Calculated properties

Calculations on the W/o-Hf0.5Zr0.5O2/W stack in short circuit ((001)-oriented Pca2_1 film, (110)-oriented metal) (8 cation planes thick, ordered alloy, bcc W strained to fit the film, abrupt single-domain model, polarization counted from cubic fluorite, with Y in place of all the outermost cations and 1/2 O removed for each outermost cation at its top interface, at the bottom electrode) with spin-polarized r2SCAN+rVV10 on geometries relaxed without spin (remark: the same calculation in r2SCAN+rVV10 missed its lab check; includes any change in the interface's bonding) yield a change in electron barrier height on polarisation reversal (pointing away from the electrode minus towards it) of -0.54 eV.